Calculated properties

Crystal	Space group	Functional	Remark	ab-plane electron-phonon resistivity at 300 K [uOhm cm]	ρc (phonon-limited, 300 K) [uOhm cm]	e-ph coupling constant	Electron mean free path at 300 K [nm]	lab value
Mo3C2	R-3c	r2SCAN	doubtful	97.23	102.9	2.053	0.998	Mo3C2 (phase not stated): resistivity 49 μΩ cm (298 K)
trigonal HfZr4WN6	P3m1	r2SCAN	doubtful	81.14	125.5	0.409	9.124	-